First-principles data

When MoAlGe (001) (space group F222, No. 22) is calculated with DFT-r2SCAN, the γ_surf is 2.03 J m⁻².